| compound | symmetry | method | result |
|---|---|---|---|
| SrCu4TiO(PO4)4 | P4212 | r2SCAN+U | size of the Cu NMR quadrupolar coupling CQ 71.2 MHz; highest Cu NQR frequency 35.6 MHz; zz component of the Ti electric-field-gradient tensor in its principal axis system 0.58 ×10²¹ V/m²; ηQ(Ti) 0.00; size of the Ti NMR quadrupolar coupling CQ 3.43 MHz; highest Ti NQR frequency 0.736 MHz |
| MgCrF6 | P312 | r2SCAN+U | size of the Cr NMR quadrupolar coupling CQ 37.4 MHz; highest Cr NQR frequency 18.7 MHz; zz component of the F electric-field-gradient tensor in its principal axis system 11.1 ×10²¹ V/m²; ηQ(F) 0.22 |
| CaCoAgP | P4/nmm | r2SCAN | size of the Co NMR quadrupolar coupling CQ 15.2 MHz; highest Co NQR frequency 3.26 MHz; zz component of the Ag electric-field-gradient tensor in its principal axis system 12.0 ×10²¹ V/m²; ηQ(Ag) 0.00; zz component of the P electric-field-gradient tensor in its principal axis system 0.13 ×10²¹ V/m²; ηQ(P) 0.00 |
| CsTcHCl6 | Cm | r2SCAN+rVV10 | size of the Tc NMR quadrupolar coupling CQ 30.8 MHz; highest Tc NQR frequency 5.14 MHz; zz component of the H electric-field-gradient tensor in its principal axis system 0.93 ×10²¹ V/m²; ηQ(H) 0.14; size of the H NMR quadrupolar coupling CQ 0.065 MHz; highest H NQR frequency 0.051 MHz |
| Y3Mg3CuGe2 | P-62m | r2SCAN | size of the Ge NMR quadrupolar coupling CQ 24.2 MHz; highest Ge NQR frequency 4.03 MHz |
| TaNb2Ir | P4_2/mmc | r2SCAN | size of the Nb NMR quadrupolar coupling CQ 71.6 MHz; highest Nb NQR frequency 11.9 MHz |
| KPrO2 | R-3m | r2SCAN | size of the O NMR quadrupolar coupling CQ 0.415 MHz; highest O NQR frequency 0.125 MHz |
| Mg3CuAl3Si2 | P-62m | r2SCAN | size of the Cu NMR quadrupolar coupling CQ 5.44 MHz; highest Cu NQR frequency 2.72 MHz; zz component of the Al electric-field-gradient tensor in its principal axis system 0.44 ×10²¹ V/m²; ηQ(Al) 0.53; size of the Al NMR quadrupolar coupling CQ 1.55 MHz; highest Al NQR frequency 0.444 MHz |
| LuNi4As2 | P4_2/mnm | r2SCAN | size of the Ni NMR quadrupolar coupling CQ 5.42 MHz; highest Ni NQR frequency 2.72 MHz; zz component of the As electric-field-gradient tensor in its principal axis system 5.65 ×10²¹ V/m²; ηQ(As) 0.56; size of the As NMR quadrupolar coupling CQ 42.5 MHz; highest As NQR frequency 22.4 MHz |
| ScVP | P4/nmm | r2SCAN | size of the V NMR quadrupolar coupling CQ 1.95 MHz; highest V NQR frequency 0.418 MHz; zz component of the P electric-field-gradient tensor in its principal axis system 0.16 ×10²¹ V/m²; ηQ(P) 0.00 |
| CaPd8Ga4 | I4/mmm | r2SCAN | size of the Ga NMR quadrupolar coupling CQ 25.8 MHz; highest Ga NQR frequency 12.9 MHz |
| C4H5N2SCl | Cmcm | r2SCAN+rVV10 | size of the S NMR quadrupolar coupling CQ 32.5 MHz; highest S NQR frequency 18.7 MHz; zz component of the Cl electric-field-gradient tensor in its principal axis system 5.43 ×10²¹ V/m²; ηQ(Cl) 0.26; size of the Cl NMR quadrupolar coupling CQ 10.7 MHz; highest Cl NQR frequency 5.43 MHz |
| La2Pt4AlSn3 | P-4m2 | r2SCAN | size of the Al NMR quadrupolar coupling CQ 3.39 MHz; highest Al NQR frequency 1.02 MHz |
| Co2Pd | I4/mmm | r2SCAN | size of the Pd NMR quadrupolar coupling CQ 37.3 MHz; highest Pd NQR frequency 11.2 MHz |
| Sc6GeSe3S2 | C2/m | r2SCAN | size of the S NMR quadrupolar coupling CQ 0.092 MHz; highest S NQR frequency 0.046 MHz |
| NiIr2Zn4 | I4/mmm | r2SCAN | size of the Zn NMR quadrupolar coupling CQ 27.5 MHz; highest Zn NQR frequency 7.95 MHz |
| LaRuSn2 | Cmcm | r2SCAN | size of the Ru NMR quadrupolar coupling CQ 10.6 MHz; highest Ru NQR frequency 2.88 MHz |
| La8GeAs3Se4 | R-3m | r2SCAN+rVV10 | size of the As NMR quadrupolar coupling CQ 10.0 MHz; highest As NQR frequency 5.32 MHz |
| Ba2ZnN | Pnma | r2SCAN+rVV10 | size of the N NMR quadrupolar coupling CQ 0.680 MHz; highest N NQR frequency 0.669 MHz |
| Ta4SnC2As | P-6m2 | r2SCAN | size of the As NMR quadrupolar coupling CQ 6.67 MHz; highest As NQR frequency 3.33 MHz |
| MnHfO4 | P2/c | r2SCAN+U | size of the Hf NMR quadrupolar coupling CQ 2246 MHz; highest Hf NQR frequency 458 MHz |
| CuZnSeS | R3m | r2SCAN | size of the S NMR quadrupolar coupling CQ 0.894 MHz; highest S NQR frequency 0.447 MHz |
| Zr2Mo3Co | P6_3/mmc | r2SCAN | size of the Mo NMR quadrupolar coupling CQ 2.85 MHz; highest Mo NQR frequency 0.808 MHz; zz component of the Co electric-field-gradient tensor in its principal axis system -4.43 ×10²¹ V/m²; ηQ(Co) 0.02; size of the Co NMR quadrupolar coupling CQ 45.0 MHz; highest Co NQR frequency 9.65 MHz |
| RbPdH3 | P6_3/mmc | r2SCAN | size of the Pd NMR quadrupolar coupling CQ 143 MHz; highest Pd NQR frequency 42.9 MHz; zz component of the H electric-field-gradient tensor in its principal axis system -0.40 ×10²¹ V/m²; ηQ(H) 0.36; size of the H NMR quadrupolar coupling CQ 0.028 MHz; highest H NQR frequency 0.023 MHz |